Calculated properties

With vdW-DF-cx, we obtain for Mg<sub>2</sub>HfN<sub>2</sub> in P-3m1 a net magnetic moment μ of 0.0 μB per atom.
With r2SCAN meta-GGA, we obtain for Cd<sub>2</sub>GeON<sub>2</sub> in Cc a net magnetic moment μ of 0.0 μB per atom.
With r2SCAN meta-GGA, we obtain for CdZn4Si2O8(O2) in C2221 a net magnetic moment μ of 0.0 μB per atom.
Calculations on Na2FeAlO4 in P41 with r2SCAN+U yield a net magnetic moment μ of 0.0 μB per atom.
With r2SCAN meta-GGA, we obtain for D022 VAl<sub>3</sub> a net magnetic moment μ of 0.0 μB per atom.